Calculated properties

amorphous Ga-Zn oxide (Ga:Zn = 2:1), mean spectrum of 8 random O atoms, defect-free, quenched sample 3, 1 eV broadening, energy scale calibrated to ZnO's measured peak
functional: r²SCAN with a full core hole
remark: not checked against measurements; a learned potential made the glass
peak cross-section of the O K-edge absorption (the only peak): 1.01 Mb

amorphous 2:3:1 indium-gallium-zinc oxide, O atom (of a hydroxyl; neighbours Ga at 1.89 Å (which has 4 O), Ga at 2.11 Å (5 O); H at 0.971 Å; 0.97 Å from the defect) at interstitial H (charge +1; as a hydroxyl; nearest metals Ga at 2.4 Å, Ga at 2.5 Å, Ga at 3.2 Å, Ga at 3.2 Å and In at 3.5 Å), smeared by 1 eV, energy axis anchored to the peak position measured for ZnO
functional: r²SCAN with half a core hole
remark: not checked against measurements; a learned potential made the glass; includes a lasting rearrangement of the glass
peak cross-section of the O K-edge absorption (1st of 2 peaks): 1.41 Mb
peak cross-section of the O K-edge absorption (2nd of 2 peaks): 1.39 Mb